Computed values

Crystal & Space group & Case & Functional & Remark & Result \\
\hline
K interstitial in a-MgSiO$_{3}$ & - & charge +1, Fermi level at mid-gap, mean over cells' lowest sites & r2SCAN+rVV10 on r2SCAN geometries & not checked against measurements; a learned potential made the glass; the glass settled further in some cells & insertion energy relative to bulk K -2.57 eV; solution energy referenced to the isolated K atom -3.48 eV \\
AlRu & Pm$\bar{3}$m, No. 221 & molybdenum substitutional on aluminum & optB86b-vdW on r2SCAN geometries & not checked against measurements & solution energy of Mo relative to bulk Mo and bulk Al 0.65 eV \\
Pd$_{2}$Si & P$\bar{6}$2m, No. 189 & O bound to the Si vacancy, the lowest of the inequivalent Si sites, O next to 1 Si, host Si displaced off the lattice sites, including the vacancy's formation, O taken from O2 gas, removed Si referred to the pure element & r2SCAN+rVV10 on rescaled r2SCAN geometries & not checked against measurements & solution energy without ZPE correction 1.22 eV; dissolution energy with r2SCAN zero-point correction 1.23 eV \\
an extra Ru atom in borophosphosilicate glass with three B and two P to 14 Si & - & charge +1, Fermi level at mid-gap, mean over cells' lowest sites & r2SCAN & not checked against measurements; the glass is a bond-switching model & insertion energy relative to bulk Ru 3.98 eV; solution energy referenced to the isolated Ru atom -2.29 eV \\
MoC & P$\bar{6}$m2, No. 187 & copper substitutional on carbon & r2SCAN & not checked against measurements & E$_{sol}$(Cu), μ_Cu = E$_{bulk}$(Cu), μ$_{C}$ = E(diamond) 5.65 eV \\
IrO$_{2}$ & P4$_{2}$/mnm, No. 136 & copper substitutional on iridium & optB86b-vdW on r2SCAN geometries & not checked against measurements; a structure wasn't relaxed in its final electronic state & solution energy of Cu relative to bulk Cu and bulk Ir 0.88 eV \\
Cu & Fm$\bar{3}$m, No. 225 & vacancy-trapped argon, Ar next to 12 Cu, including the vacancy's formation, Ar taken from Ar gas & PBEsol on rescaled r2SCAN geometries & not checked against measurements & solution energy without ZPE correction 5.88 eV; dissolution energy with r2SCAN zero-point correction 5.91 eV \\
WN & Pm$\bar{3}$m, No. 221 & manganese substitutional on tungsten, rich limits set by the pure elements or spontaneous vacancies, ignoring other compounds & PBEsol on r2SCAN geometries & not checked against measurements & defect formation energy of dissolved Mn, W-rich chemical potentials, bulk Mn reference 0.94 eV; defect formation energy of dissolved Mn, N-rich chemical potentials, bulk Mn reference -0.15 eV \\
an extra Ru atom in amorphous Y2Si2O7 & - & charge +1, Fermi level at mid-gap, mean over cells' lowest sites & HSE06 on r2SCAN geometries & not checked against measurements; a learned potential made the glass & solution energy referenced to the isolated Ru atom -2.59 eV \\
MoSi$_{2}$ & I4/mmm, No. 139 & silver substitutional on silicon & RPBE on r2SCAN geometries & not checked against measurements; may not be converged with the cell's size & solution energy of Ag relative to bulk Ag and bulk Si 2.78 eV \\
In interstitial in a-Al$_{3}$O$_{3}$N & - & charge +2, Fermi level at mid-gap, mean over cells' lowest sites & PBEsol on r2SCAN geometries & not checked against measurements; a learned potential made the glass & insertion energy relative to bulk In 1.84 eV; solution energy referenced to the isolated In atom -0.88 eV \\
Ta2N & P-31m & Cl trapped at a vacancy of Ta, Cl next to 5 Ta and 4 N, including the vacancy's formation, Cl taken from HCl with release of H2, removed Ta referred to the pure element & r2SCAN+rVV10 on rescaled r2SCAN geometries & not checked against measurements & solution energy without ZPE correction 3.88 eV; dissolution energy with r2SCAN zero-point correction 3.88 eV \\
AlNi & Pm$\bar{3}$m, No. 221 & tantalum substitutional on nickel, rich limits set by the pure elements or spontaneous vacancies, ignoring other compounds & r2SCAN & not checked against measurements & defect formation energy of dissolved Ta, Ni-rich chemical potentials, bulk Ta reference 3.02 eV; defect formation energy of dissolved Ta, Al-rich chemical potentials, bulk Ta reference 1.96 eV \\
AuAl2 & Fm-3m & interstitial O, most stable site, O next to 2 Al, O taken from H2O with release of H2 & r2SCAN & not checked against measurements & solution energy without ZPE correction 0.63 eV; dissolution energy including zero-point vibrational energy 0.40 eV \\
Ti$_{3}$SiC$_{2}$ & P6$_{3}$/mmc, No. 194 & copper substitutional on titanium, the lowest of the inequivalent sites & optB86b-vdW on r2SCAN geometries & not checked against measurements & solution energy of Cu relative to bulk Cu and bulk Ti 3.75 eV \\
vitreous AlN & - & one He atom, at one cell's lowest site, centred 2.47 Å from the nearest atom of the undisturbed glass, closest contact He to Al 2.49 Å & rev-vdW-DF2 on r2SCAN+rVV10 geometries & not checked against measurements; a learned potential made the glass & E$_{sol}$ (vs. free gas, < 0 if bound) 0.30 eV \\
an extra Ru atom in amorphous Ta75Si25 & - & relaxed from the largest voids, mean over sites & RPBE on r2SCAN geometries & not checked against measurements; a learned potential made the glass & insertion energy relative to bulk Ru 0.27 eV \\
Cu interstitial in a-La$_{2}$Hf$_{2}$O$_{7}$ & - & charge +1, Fermi level at mid-gap, mean over cells' lowest sites & r2SCAN+rVV10 on r2SCAN geometries & not checked against measurements; a learned potential made the glass & insertion energy relative to bulk Cu 0.75 eV; solution energy referenced to the isolated Cu atom -3.39 eV \\
W interstitial in a-Ti$_{35}$Al$_{15}$N$_{50}$ & - & relaxed from the largest voids, mean over sites & PBEsol on r2SCAN geometries & not checked against measurements; a learned potential made the glass & insertion energy relative to bulk W 1.15 eV \\
TiSi2 & Fddd & P trapped at a vacancy of Si, P next to 5 Ti and 9 Si, including the vacancy's formation, P taken from PH3 with release of H2, removed Si referred to the pure element & r2SCAN+rVV10 on rescaled r2SCAN geometries & not checked against measurements & solution energy without ZPE correction -0.65 eV; dissolution energy with r2SCAN zero-point correction -0.84 eV \\
Al$_{3}$Ti & I4/mmm, No. 139 & manganese substitutional on aluminum, the lowest of the inequivalent sites, rich limits set by the pure elements or spontaneous vacancies, ignoring other compounds & PBEsol on r2SCAN geometries & not checked against measurements & defect formation energy of dissolved Mn, Ti-rich chemical potentials, bulk Mn reference 0.62 eV; defect formation energy of dissolved Mn, Al-rich chemical potentials, bulk Mn reference 1.16 eV \\
TaTiN$_{2}$ & I4$_{1}$/amd, No. 141 & copper substitutional on nitrogen, an ordered alloy & r2SCAN & not checked against measurements & dissolution energy of Cu with bulk Cu and N$_{2}$ as reference states 5.63 eV \\
NiSi & Pnma, No. 62 & interstitial palladium atom & r2SCAN & not checked against measurements; it pushes an atom of Ni off its site & E$_{sol}$(Pd) vs. bulk Pd 0.79 eV \\
WSi$_{2}$ & I4/mmm, No. 139 & nickel substitutional on tungsten, rich limits set by the pure elements or spontaneous vacancies, ignoring other compounds & r2SCAN & not checked against measurements; may not be converged with the cell's size & defect formation energy of dissolved Ni, W-rich chemical potentials, bulk Ni reference 1.96 eV; defect formation energy of dissolved Ni, Si-rich chemical potentials, bulk Ni reference 1.02 eV \\
amorphous organosilicate dielectric (SiCOH) with a CH$_{2}$ bridge fraction of 0.25 (model composition Si$_{32}$C$_{16}$O$_{48}$H$_{32}$) & - & one NO molecule, at one cell's lowest site, centred 2.3 Å from the nearest atom of the undisturbed glass, closest contact N to H 2.57 Å & PBE0-D3(BJ) on r2SCAN+rVV10 geometries & not checked against measurements; the glass is a bond-switching model; the search can miss sites where the gas takes an electron or reacts & E$_{sol}$ (vs. free gas, < 0 if bound) -0.24 eV \\
non-crystalline sp² BN & - & one HCl molecule, at one cell's lowest site, centred 3.07 Å from the nearest atom of the undisturbed glass, closest contact H to N 1.77 Å & rev-vdW-DF2 on r2SCAN+rVV10 geometries & not checked against measurements; the glass is a bond-switching model; for the intact gas, which may also react with the glass & E$_{sol}$ (vs. free gas, < 0 if bound) -0.60 eV \\
low-density a-SiO$_{2}$ & - & one Ne atom, at one cell's lowest site, centred 3.07 Å from the nearest atom of the undisturbed glass, closest contact Ne to O 3.08 Å & PBE0-D3(BJ) on r2SCAN+rVV10 geometries & not checked against measurements; the glass is a bond-switching model & E$_{sol}$ (vs. free gas, < 0 if bound) -0.06 eV \\
phosphosilicate glass (PSG) with P:Si = 1:8 (Si$_{32}$P$_{4}$O$_{74}$ model) & - & one CO molecule, at one cell's lowest site, centred 2.76 Å from the nearest atom of the undisturbed glass, closest contact C to O 2.68 Å & rev-vdW-DF2 on r2SCAN+rVV10 geometries & not checked against measurements; the glass is a bond-switching model & E$_{sol}$ (vs. free gas, < 0 if bound) -0.18 eV \\
ScAl$_{3}$ & Pm$\bar{3}$m, No. 221 & interstitial boron atom, most stable site, B next to 4 Al and 2 Sc, B taken from B2H6 with release of H2 & r2SCAN+rVV10 on rescaled r2SCAN geometries & not checked against measurements & solution energy without ZPE correction 1.61 eV; dissolution energy with r2SCAN zero-point correction 1.29 eV \\
Ta$_{2}$C & P$\bar{3}$m1, No. 164 & ruthenium substitutional on tantalum, rich limits set by the pure elements or spontaneous vacancies, ignoring other compounds & RPBE on r2SCAN geometries & not checked against measurements & defect formation energy of dissolved Ru, Ta-rich chemical potentials, bulk Ru reference 1.62 eV; defect formation energy of dissolved Ru, C-rich chemical potentials, bulk Ru reference 0.63 eV \\
vitreous ZrO$_{2}$ & - & one Kr atom, at one cell's lowest site, centred 2.1 Å from the nearest atom of the undisturbed glass, closest contact Kr to O 2.70 Å & r2SCAN+rVV10 & not checked against measurements; a learned potential made the glass; bonds of the glass change & E$_{sol}$ (vs. free gas, < 0 if bound) 1.61 eV; zero-point energy correction to the solution energy 0.02 eV \\
TaSi$_{2}$ & P6$_{2}$22, No. 180 & titanium substitutional on tantalum, rich limits set by the pure elements or spontaneous vacancies, ignoring other compounds & r2SCAN & not checked against measurements & defect formation energy of dissolved Ti, Ta-rich chemical potentials, bulk Ti reference -0.36 eV; defect formation energy of dissolved Ti, Si-rich chemical potentials, bulk Ti reference -1.74 eV \\